Simulation summary

| Formula | Space group | Method | Magnetization M [μ_B/atom] |
|---|---|---|---|
| BSeBr | Pnma | r2SCAN+rVV10 | 0.00 |
| Pa2SbP | R-3m | r²SCAN | 0.00 |
| In3Cu3Se4Br4 | P-4 | r2SCAN+rVV10 | 0.00 |
| SnCs2Sb2 | Ibam | r2SCAN+rVV10 | 0.00 |
| In3Pa | Pm-3m | r²SCAN | 0.00 |
| vanadium dioxyfluoride | Pna21 | r2SCAN+rVV10 | 0.00 |
| PtPdTe4 | P2/m | r2SCAN+rVV10 | 0.00 |
| selenium dioxide | Pna21 | r2SCAN+rVV10 | 0.00 |
| CsGa2Ge3SiTe2 | Amm2 | r²SCAN | 0.00 |
| MgSr2O2F2 | I4/mmm | r²SCAN | 0.00 |
| TlRb2F3 | I4/mmm | r2SCAN+rVV10 | 0.00 |
| rhodium ditelluride | Pnma | r²SCAN | 0.00 |